InGeS3 (P-31m)
functional: GW (G₀W₀@HSE06)
computed VBM–CBM gap: 2.38 eV

Ac1 Lu1 Na2 S4 (P2/m, monoclinic)
functional: HSE06
computed VBM–CBM gap: 3.41 eV

B2S3 (diboron trisulfide) (Cmc21, orthorhombic), +0.5% uniaxial strain parallel to [100]
functional: HSE06
computed VBM–CBM gap: 3.06 eV
experiment: unstrained B2S3 (phase not stated): band gap = 3.7 eV

Cd1 Mg4 S4 Se1 (R3m, rhombohedral)
functional: r²SCAN+rVV10
computed VBM–CBM gap: 2.17 eV

Au2 In2 S3 Se1 (Cm, monoclinic)
functional: PBEsol
computed VBM–CBM gap: 1.81 eV

Al1 Ca1 Pt3 Zn1 (P2/m, monoclinic)
functional: PBEsol
computed VBM–CBM gap: 0.00 eV

Cu1 Pt1 W1 (P4/nmm, tetragonal), -1% equibiaxial strain in (110)
functional: HISS+SOC
computed VBM–CBM gap: 0.00 eV

Cu1 Mg1 Na1 Se2 (P2/c, monoclinic)
functional: r²SCAN
computed VBM–CBM gap: 2.46 eV

Ga2 In3 N5 (I-4m2, tetragonal)
functional: r²SCANh
computed VBM–CBM gap: 1.05 eV

Al1 As6 In6 Sb1 (R3m, rhombohedral), 2 GPa
functional: HISS+SOC
computed VBM–CBM gap: 0.20 eV

Ag1 O2 Sr1 (P4/mmm, tetragonal)
functional: HSE06
computed VBM–CBM gap: 0.00 eV

TaNbAu (P4/nmm), on the lattice of TaNbPd
functional: r²SCAN
computed VBM–CBM gap: 0.00 eV

InAl4Sb5 (I-4m2)
functional: HSE06
computed VBM–CBM gap: 1.66 eV

Ag1 Lu3 O6 (P-1, triclinic)
functional: r²SCAN
computed VBM–CBM gap: 1.00 eV

Ga1 Na3 O8 P2 (C2/m, monoclinic), constrained to the Na3InP2O8 lattice
functional: HSE06
computed VBM–CBM gap: 5.44 eV

Nb1 Pt1 Rh2 (P4/mmm, tetragonal)
functional: PBEsol+SOC
computed VBM–CBM gap: 0.00 eV